We ran rigid-ion Morse (force field) on Ba$_2$TiSnO$_6$ (No. 25) (+1.5% (001) biaxial strain) (remark: doubtful) and found that its mean atomic volume is 13.7 A^3/atom. We ran GFN1-xTB (tight binding) on ordered Zr$_{0.25}$Ti$_{0.75}$O$_2$ (No. 10) (-1.5% (100) biaxial strain) and found that its mean atomic volume is 9.7 A^3/atom. We ran PBE on ZrSi$_7$C$_8$ (No. 156) and found that its mean atomic volume is 11.2 A^3/atom. When ReSeTe (No. 160) is calculated with PBE+D3(BJ), the mean atomic volume is 21.3 A^3/atom.